First-principles data

r2SCAN+rVV10 run on SnGe9 (P2/c) finished: formation enthalpy = 0.02 eV atom⁻¹
r2SCAN+U run on monoclinic La2NiGaO6 (#14) finished: formation enthalpy = -2.73 eV atom⁻¹
r²SCAN run on cubic Sc7Co12Ni5 (#215) finished: formation enthalpy = -0.28 eV atom⁻¹
r²SCAN run on hexagonal Ce3CdAlS7 (#173) finished: formation enthalpy = -1.91 eV atom⁻¹
r²SCAN run on Ca4Pd3C12 (P-3m1) finished: formation enthalpy = -0.23 eV atom⁻¹
r²SCAN run on rhombohedral CoBO3 (#167) finished: formation enthalpy = -1.89 eV atom⁻¹
r²SCAN run on hexagonal BiPO4 (#152) finished: formation enthalpy = -2.08 eV atom⁻¹ [experiment: BiPO4 (monoclinic, P21/c): formation enthalpy -1173 kJ/mol, or -2.026 eV/atom]
r²SCAN run on tetragonal HgCd4O5 (#87) finished: formation enthalpy = -1.05 eV atom⁻¹
r²SCAN run on hexagonal V4Ge2C3 (#194) finished: formation enthalpy = -0.44 eV atom⁻¹
HSE run on ZnAl2Te4 (Ama2) finished: formation enthalpy = -0.59 eV atom⁻¹
HSE run on orthorhombic Cd3(BO3)2 (#58) finished: formation enthalpy = -1.79 eV atom⁻¹
r2SCAN+rVV10 run on KSc3S4 (R-3m) finished: formation enthalpy = -2.10 eV atom⁻¹
r²SCAN run on monoclinic UPt7Hg2 (#12) finished: formation enthalpy = -0.38 eV atom⁻¹
r²SCAN run on cubic Ni3SnN (#221) finished: formation enthalpy = -0.01 eV atom⁻¹
r²SCAN run on hexagonal Al5P3Te3 (#173) finished: formation enthalpy = -0.62 eV atom⁻¹
r²SCAN run on hexagonal TaSi2N4 (#187) finished: formation enthalpy = -1.18 eV atom⁻¹
r²SCAN run on trigonal ZnTa2O6 (#150) finished: formation enthalpy = -2.76 eV atom⁻¹
r2SCAN+rVV10 run on monoclinic Li2H4TeO6 (#12) finished: formation enthalpy = -1.36 eV atom⁻¹
r²SCAN run on trigonal Zr9O2N4 (#165) finished: formation enthalpy = -1.83 eV atom⁻¹
r²SCAN run on Co3RuPd2 (P21/m) finished: formation enthalpy = 0.12 eV atom⁻¹
r2SCAN+rVV10 run on orthorhombic Sc5Sb2Te2 (#64) finished: formation enthalpy = -1.10 eV atom⁻¹
r²SCAN run on tetragonal BaLa2ZnO5 (#140) finished: formation enthalpy = -3.08 eV atom⁻¹
r²SCAN run on rhombohedral Ca2HfZrO6 (#146) finished: formation enthalpy = -3.62 eV atom⁻¹
r²SCAN run on tetragonal Ti6GeSi (#81) finished: formation enthalpy = -0.51 eV atom⁻¹
r²SCAN run on alpha-cristobalite GeO2 finished: formation enthalpy = -1.75 eV atom⁻¹ [experiment: GeO2 (hexagonal, P3121): formation enthalpy -132.6 kcal/mol]
r²SCAN run on tetragonal YHf2Au7 (#123) finished: formation enthalpy = -0.60 eV atom⁻¹
GGA-PBEsol run on BaBiO3 (Pnma) finished: formation enthalpy = -1.84 eV atom⁻¹
GGA-PBEsol run on PbBiAlTiO6 (P42/m) finished: formation enthalpy = -2.26 eV atom⁻¹
r2SCAN+rVV10 run on TlPO2F2 (Cmcm) finished: formation enthalpy = -2.30 eV atom⁻¹
GGA-PBEsol run on hexagonal Ti36SnSi17N18 (#187) finished: formation enthalpy = -1.35 eV atom⁻¹
HSE run on orthorhombic AlCrV2O6 (#73) finished: formation enthalpy = -2.73 eV atom⁻¹
r²SCAN run on Ni2Pd4Pt3 (I4mm) finished: formation enthalpy = -0.09 eV atom⁻¹